titanium-doped tetragonal-phase Hf<sub>0.5</sub>Zr<sub>0.5</sub>O<sub>2</sub> (P42/nmc), doping level 9.38% of cation sites, fully relaxed, single Zr<sub>15</sub>Hf<sub>14</sub>Ti<sub>3</sub>O<sub>64</sub> SQS / r2SCAN+rVV10 (remark: not checked against measurements) / shortest edge length of the pseudo-cubic unit cell: 5.043 Å / intermediate pseudo-cubic cell parameter: 5.065 Å / largest pseudocubic lattice parameter: 5.219 Å
4H-silicon carbide [P6<sub>3</sub>mc], F<sub>C</sub>-C<sub>Si</sub>, global-minimum configuration found for each charge state / HSE (remark: not checked against measurements) / lowest principal value of the defect elastic dipole, q = +2, Fermi energy at the valence-band maximum (expansion positive): -15.4 eV / P<sub>2</sub> (principal elastic dipole components ordered P<sub>1</sub> ≤ P<sub>2</sub> ≤ P<sub>3</sub>, positive = expansive), q = +2, E<sub>F</sub> = E<sub>VBM</sub>: -10.1 eV / largest principal value of the elastic dipole tensor in charge state +2 with the Fermi level at the VBM (positive for lattice expansion): 9.2 eV
InGaZnO<sub>4</sub> in the amorphous phase, O atom (bonded to 1 In, 1 Ga and 1 Zn; 2.97 Å from the defect) at an O vacancy (charge 0; the missing O was bonded to 1 In, 1 Ga and 2 Zn; nearest metals Ga at 1.7 Å, Zn at 1.8 Å, Zn at 2.3 Å, In at 2.4 Å and Zn at 3.2 Å) / r²SCAN (remark: not checked against measurements; a learned potential made the glass; with the core hole its sign may differ) / O 1s BE shift (initial state only) vs. mean O BE of the defect-free film: 0.01 eV / O 1s binding energy shift without final-state effects, relative to the same atom in the absence of the defect: 0.03 eV
Mg-doped polar orthorhombic Hf<sub>0.5</sub>Zr<sub>0.5</sub>O<sub>2</sub> (Pca2₁) with Mg on 3.12% of cation sites and charge-compensating vacancies on 1.56% of O sites, -1% biaxial strain relative to the polar phase's (001) plane, lowest-energy orientation for this phase, one Zr<sub>16</sub>Hf<sub>15</sub>MgO<sub>63</sub> SQS cell / LDA (remark: not checked against measurements) / ΔE vs. polar Pca21 film: 0.0 meV per formula unit